{"formula": "La2ScInO6", "sg": "P21/c", "case": "-1.2% biaxial strain in the (001) plane", "xc": "HSEsol", "calculated band gap [eV]": 5.98}
{"formula": "TiMoS4", "sg": "No. 187", "case": "[11-20], [1-100] shear strain component = +1.5%", "xc": "PBE+D3(BJ)", "calculated band gap [eV]": 0.00}